DFT results

GaLu₄Zn₃ (No. 123)
functional: PET-OMAD-S (machine-learned potential)
bulk modulus: 75 GPa

TaFeBa₂O₆ (No. 123)
functional: mBEEF
remark: not the ground state
electronic DOS in a window of about ±0.2 eV centered on the Fermi energy: 0.156 states/eV per atom
spin polarisation near the Fermi level: -72.45 %